{"compound": "layer of atomically adsorbed N on the Si-terminated TaSi₂(101̄2) face", "system": "nitrogen coverage 9.8 nm⁻²", "method": "r2SCAN+rVV10 on rescaled rev-vdW-DF2 geometries", "remark": "the same calculation in rev-vdW-DF2 missed its lab check on pure metals; the layer reconstructs the surface, and other reconstructions may be lower", "mean adsorption energy per N atom (N taken from gaseous NH3 minus 3/2 H2, negative if exothermic) [eV]": -0.06}